Calculated properties

With PET-MAD-S 1.6 (machine-learned potential), we obtain for YSc$_{6}$InN$_{8}$ (No. 12) a volume of 11.9 Å³ per atom.

Calculations on VWN$_{2}$ (No. 25) with GGA-PBEsol yield a volume of 9.3 Å³ per atom.